Task: estimate the vdW-DF-cx result for a (10-11)-oriented trigonal HfCo2P2 surface (space group P-3m1) (13.9 Å film).
Answer: work function 4.53 eV